DFT results

Crystal	System	Functional	Remark	Result
an isolated pair of neutral Ar and Pb atoms	lowest electronic state found, relative to the separate atoms	scalar-relativistic r2SCAN	not checked against measurements; lacks spin-orbit coupling, which matters here	E_int at R = 2.8 Å 0.060 eV; E_int at R = 3 Å -0.035 eV
single gas-phase pair of neutral Mg and Bi atoms	lowest-energy electronic solution found, vs. two non-interacting atoms	scalar-relativistic CCSD(T)	not checked against measurements; lacks spin-orbit coupling, which matters here	E_int at R = 1.6 Å 13.52 eV; E_int at R = 1.8 Å 6.546 eV; E_int at R = 2 Å 2.931 eV; E_int at R = 2.2 Å 1.135 eV; E_int at R = 2.4 Å 0.354 eV; E_int at R = 2.6 Å -0.016 eV
an isolated pair of neutral He and Re atoms	lowest electronic state found, relative to the separate atoms	scalar-relativistic MP2	not checked against measurements; less sure, as one determinant describes the pair poorly	E_int at R = 0.1 Å 9244.2 eV
single gas-phase pair of neutral B and P atoms	lowest-energy electronic solution found, vs. two non-interacting atoms	scalar-relativistic Hartree-Fock	not checked against measurements	E_int at R = 0.07 Å 9757.2 eV; E_int at R = 0.1 Å 5801.8 eV; E_int at R = 0.125 Å 4081.9 eV; E_int at R = 0.15 Å 3022.4 eV; E_int at R = 0.2 Å 1844.2 eV; E_int at R = 0.25 Å 1224.2 eV
single gas-phase pair of neutral H and Pd atoms	lowest-energy electronic solution found, vs. two non-interacting atoms	scalar-relativistic CCSD(T)	not checked against measurements	E_int at R = 0.05 Å 8671.0 eV; E_int at R = 0.07 Å 5417.8 eV; E_int at R = 0.1 Å 3156.0 eV; E_int at R = 0.125 Å 2180.6 eV; E_int at R = 0.15 Å 1581.1 eV; E_int at R = 0.2 Å 927.9 eV
single gas-phase pair of neutral Mn and Rb atoms	lowest-energy electronic solution found, vs. two non-interacting atoms	scalar-relativistic Hartree-Fock	not checked against measurements	E_int at R = 0.6 Å 877.1 eV; E_int at R = 0.7 Å 522.5 eV; E_int at R = 0.8 Å 316.0 eV; E_int at R = 0.9 Å 195.5 eV; E_int at R = 1 Å 127.0 eV; E_int at R = 1.1 Å 84.49 eV
an isolated pair of neutral Co and Cu atoms	lowest electronic state found, relative to the separate atoms	scalar-relativistic LDA	not checked against measurements	E_int at R = 1.2 Å 26.13 eV; E_int at R = 1.3 Å 15.14 eV; E_int at R = 1.4 Å 8.322 eV; E_int at R = 1.5 Å 4.000 eV; E_int at R = 1.6 Å 1.177 eV; E_int at R = 1.8 Å -1.646 eV
single gas-phase pair of neutral S and Ti atoms	lowest-energy electronic solution found, vs. two non-interacting atoms	scalar-relativistic r2SCAN	not checked against measurements; r2SCAN's free Ti atom has a configuration that isn't the lowest in CCSD(T)	E_int at R = 1.4 Å 9.303 eV; E_int at R = 1.5 Å 3.824 eV; E_int at R = 1.6 Å 0.100 eV; E_int at R = 1.8 Å -3.876 eV
single gas-phase pair of neutral Sn and Tl atoms	lowest-energy electronic solution found, vs. two non-interacting atoms	scalar-relativistic Hartree-Fock	not checked against measurements	E_int at R = 0.4 Å 8787.4 eV; E_int at R = 0.45 Å 6155.3 eV; E_int at R = 0.5 Å 4468.4 eV; E_int at R = 0.6 Å 2524.6 eV; E_int at R = 0.7 Å 1470.2 eV; E_int at R = 0.8 Å 882.4 eV
an isolated pair of neutral Mn and Mo atoms	lowest electronic state found, relative to the separate atoms	scalar-relativistic MP2	not checked against measurements	E_int at R = 0.3 Å 7013.9 eV; E_int at R = 0.35 Å 4675.4 eV; E_int at R = 0.4 Å 3256.7 eV; E_int at R = 0.45 Å 2335.0 eV; E_int at R = 0.5 Å 1707.8 eV; E_int at R = 0.6 Å 962.5 eV
an isolated pair of neutral Al and V atoms	lowest electronic state found, relative to the separate atoms	scalar-relativistic r2SCAN	not checked against measurements; r2SCAN's free V atom has a configuration that isn't the lowest in CCSD(T)	E_int at R = 0.8 Å 163.3 eV; E_int at R = 0.9 Å 106.1 eV; E_int at R = 1 Å 67.19 eV; E_int at R = 1.1 Å 42.33 eV; E_int at R = 1.2 Å 27.14 eV; E_int at R = 1.3 Å 17.62 eV
single gas-phase pair of neutral K and Bi atoms	lowest-energy electronic solution found, vs. two non-interacting atoms	scalar-relativistic CCSD(T)	not checked against measurements	E_int at R = 0.9 Å 301.7 eV; E_int at R = 1 Å 201.4 eV
single gas-phase pair of neutral Ne and Zn atoms	lowest-energy electronic solution found, vs. two non-interacting atoms	scalar-relativistic Hartree-Fock	not checked against measurements	E_int at R = 1 Å 49.04 eV; E_int at R = 1.1 Å 30.01 eV; E_int at R = 1.2 Å 18.66 eV; E_int at R = 1.3 Å 11.88 eV; E_int at R = 1.4 Å 7.796 eV; E_int at R = 1.5 Å 5.289 eV
single gas-phase pair of neutral He and O atoms	lowest-energy electronic solution found, vs. two non-interacting atoms	scalar-relativistic ωB97M-V	not checked against measurements	E_int at R = 1.2 Å 2.278 eV; E_int at R = 1.3 Å 2.262 eV; E_int at R = 1.4 Å 1.555 eV; E_int at R = 1.5 Å 1.046 eV; E_int at R = 1.6 Å 0.697 eV; E_int at R = 1.8 Å 0.299 eV
single gas-phase pair of neutral B and O atoms	lowest-energy electronic solution found, vs. two non-interacting atoms	scalar-relativistic LDA	not checked against measurements	E_int at R = 0.25 Å 624.9 eV; E_int at R = 0.3 Å 418.6 eV; E_int at R = 0.35 Å 295.5 eV; E_int at R = 0.4 Å 218.2 eV; E_int at R = 0.45 Å 165.3 eV; E_int at R = 0.5 Å 124.1 eV
single gas-phase pair of neutral Zr and Lu atoms	lowest-energy electronic solution found, vs. two non-interacting atoms	scalar-relativistic r2SCAN	not checked against measurements	E_int at R = 0.8 Å 572.1 eV; E_int at R = 0.9 Å 347.4 eV; E_int at R = 1 Å 213.6 eV